Simulation summary

crystal & space group & theory & K0 [GPa] \\
\hline
La-Mg-Ga compound LaMgGa & P-62m, #189 & PBEsol & 54 \\